RhMg6Ge2H6 [P-3m1]
functional: r²SCAN
electrical resistivity due to phonon scattering at 300 K in the direction of highest conductivity, calculated with r²SCAN: 42.71 micro-ohm cm
ratio of the largest to the smallest principal resistivity calculated with r2SCAN: 2.68
electrical resistivity due to phonon scattering at 77 K, calculated with Ziman's formula and the r2SCAN functional: 3.44 micro-ohm cm
temperature coefficient of the phonon-limited resistivity at 300 K: 0.545 % per K
Drude relaxation time at 300 K (r2SCAN): 13.1 fs
Drude plasma frequency calculated with r2SCAN: 2.63 eV

TiSiSe4 [Cmcm]
functional: r2SCAN+rVV10
net magnetic moment μ: 0.0 μB/atom

Zr4Cu3 [P6/mmm]
functional: isotropic Eliashberg theory in PBEsol
isotropic Eliashberg T_c: 15.6 K

AlFeO3 [R3c]
functional: r2SCAN+U
max. atomic moment: 3.92 μ_B
magnetization: 0.00 T
energy gain of the FM state over the most stable alternative spin configuration: -138 meV per magnetic atom
experimental value: AlFeO3 (orthorhombic, Pna21): saturation moment per atom 0.08 μB (powder, approximate, spontaneous magnetization per Fe)

Sn3Nb2Zr3B [P6_3/mcm]
functional: PBEsol, at 300 K with vibrations
vibrationally corrected PBEsol equilibrium volume at 300 K: 18.78 Å³/atom

MgLaGeH [P4/nmm]
functional: HSE
heat of formation: -0.8 eV atom⁻¹

Y8C3I9 [C2/m]
functional: LDA
net magnetic moment μ: 0.0 μB/atom

IrSi3As3 [Cm], gap: HSE06, wavelength: 589, thickness: 500
functional: r2SCAN+rVV10 with independent particles and HSE06's gap
high-frequency dielectric constant ε_∞ in the independent-particle approximation: 14.04